GGA-PBEsol gives Nb/Mo(100) (single adatom) a shortest interatomic distance to Mo at the top of the lowest hopping barrier of 2.31 Å, an adatom z coordinate at the saddle point of the easiest hop, with the clean surface's topmost atom at z = 0 of 1.13 Å, a q_Bader(TS), lowest-barrier hop of 0.30 e and an absolute Hirshfeld spin moment of the adatom at the saddle point of the easiest hop of 0.00 μ_B.